Relaxed structures from a DFT study of the ligand transfer F* + SiCl4 → Cl* + SiFCl3, which hands Cl to a top Zr atom (originally bonded to 6 F) on β-ZrF4(100)

They can include metastable forms and reference structures, such as a clean host or a free molecule. Learned potentials proposed many of the starting structures, and made any amorphous part.

A slab (Cl4F128SiZr32), relaxed in r2SCAN+rVV10 with the first 54 atoms held:
165
Lattice="12.5928 0 0 3.1541 12.1914 0 0 0 30" pbc="T T F"
F 8.293 0.229 6.013
F 3.203 1.425 6
F 3.574 6.325 6.014
F 11.076 7.521 6
F 10.513 4.226 6.604
F 6.764 6.041 6.618
F 5.794 10.322 6.604
F 14.638 12.137 6.618
F 1.495 4.386 6.896
F 9.369 10.482 6.896
F 5.878 0.895 7.079
F 13.751 6.991 7.079
F 4.005 3.724 7.285
F 11.879 9.819 7.285
Zr 4.113 1.719 7.613
Zr 2.83 5.574 7.57
Zr 11.987 7.815 7.613
Zr 10.704 11.67 7.57
F 10.845 2.102 8.087
F 6.126 8.197 8.088
F 8.74 5.354 8.188
F 4.021 11.45 8.188
F 11.486 5.972 8.32
F 6.767 12.068 8.32
F 4.787 5.819 8.4
F 12.66 11.915 8.4
Zr 11.532 0.152 8.48
Zr 10.416 4.125 8.471
Zr 6.812 6.248 8.48
Zr 5.697 10.221 8.471
F 7.436 0.999 9.049
F 2.662 2.151 9
F 2.717 7.094 9.049
F 10.536 8.247 9.001
F 0.376 1.393 9.327
F 5.309 2.244 9.284
F 8.855 3.015 9.265
F 12.305 3.808 9.312
F 6.688 4.335 9.289
F 8.249 7.488 9.327
F 13.182 8.34 9.285
F 4.135 9.111 9.265
F 7.586 9.904 9.312
F 14.561 10.431 9.289
F 2.225 4.56 9.396
F 10.1 10.656 9.396
F 10.72 0.757 10.428
Zr 7.088 2.545 10.386
Zr 1.327 2.974 10.4
F 10.132 5.055 10.414
F 6.001 6.853 10.428
Zr 2.369 8.641 10.386
Zr 9.201 9.069 10.4
F 5.413 11.15 10.414
F 1.829 1.189 11.442
F 8.028 4.064 11.449
F 6.215 0.956 11.455
F 8.64 1.649 11.479
F 3.094 3.336 11.488
F 13.385 4.645 11.541
F 14.084 7.062 11.46
F 9.705 7.294 11.464
F 3.924 7.733 11.492
F 10.982 9.443 11.466
F 13.496 9.581 11.537
F 3.309 10.141 11.477
F 8.682 10.738 11.545
F 12.278 2.46 11.557
F 5.627 3.473 11.565
F 7.563 8.556 11.568
Zr 9.38 5.388 12.34
Zr 4.662 11.486 12.349
F 12.211 0.092 12.37
Zr 10.608 1.469 12.364
F 10.293 3.495 12.388
F 7.493 6.2 12.371
Zr 5.885 7.558 12.371
F 5.572 9.577 12.384
F 12.969 11.783 12.74
F 5.097 5.682 12.769
F 11.383 5.703 12.779
F 6.671 11.773 12.763
F 2.692 5.18 13.104
Zr 12.187 9.916 13.146
F 10.568 11.281 13.129
F 4.593 1.784 13.15
Zr 4.286 3.811 13.177
Zr 13.4 5.976 13.173
F 12.506 7.892 13.186
Zr 8.678 12.09 13.162
F 1.509 0.66 13.947
F 9.261 1.784 13.947
F 10.504 8.917 13.934
F 6.872 1.242 14.025
F 2.646 2.85 14.046
F 13.075 4.048 14.042
F 8.59 4.327 13.996
F 9.357 6.718 14
F 2.196 7.323 14.016
F 4.581 7.883 13.993
F 14.144 9.74 14.033
F 8.361 10.169 14.035
F 11.785 1.879 14.063
F 6.2 3.638 14.09
F 7.101 7.975 14.096
F 3.958 10.418 14.064
F 4.794 0.201 15.109
Zr 7.822 2.73 15.128
F 4.131 4.609 15.111
F 12.75 6.272 15.115
Zr 8.896 8.433 15.091
Zr 3.089 8.82 15.133
F 12.064 10.641 15.073
Zr 0.949 2.29 15.161
F 9.619 3.179 16.041
F 0.168 0.624 16.141
F 8.247 0.959 16.206
F 2.617 1.487 16.206
F 10.523 7.56 16.162
F 13.923 8.315 16.225
F 4.905 9.135 16.192
F 9.839 9.981 16.184
F 6.065 2.259 16.259
F 1.86 3.906 16.262
F 8.098 6.927 16.346
F 3.516 7.032 16.266
F 7.523 9.294 16.435
F 12.172 3.024 16.496
F 7.438 4.293 16.488
F 2.75 10.33 16.511
Zr 4.505 1.157 17.04
Zr 11.288 11.235 17.045
Zr 3.319 5.117 17.055
F 11.458 5.336 17.143
Zr 12.358 7.194 17.062
F 13.294 11.688 17.14
F 5.407 5.484 17.176
F 6.539 11.527 17.207
F 9.336 12.112 17.311
F 4.055 3.18 17.41
F 11.956 9.274 17.401
F 14.073 6.068 17.465
Zr 6.089 9.672 17.844
Zr 10.623 3.492 17.925
Zr 7.293 5.791 17.897
Zr 15.292 11.856 17.99
F 9.205 5.148 18.124
F 6.226 7.634 18.163
F 11.239 1.5 18.265
F 4.32 10.285 18.482
F 1.07 0.626 18.618
F 8.989 2.695 18.556
F 4.427 1.061 18.909
F 3.485 5.3 18.921
F 12.085 7.181 18.927
F 11.266 11.387 18.913
F 8.524 7.336 19.213
F 7.147 9.872 19.399
F 11.551 3.947 19.508
F 6.839 5.154 19.604
Cl 14.352 10.875 19.912
Si 8.966 7.575 20.775
Cl 10.079 9.227 20.756
Cl 9.98 5.946 21.317
Cl 7.258 7.764 21.805
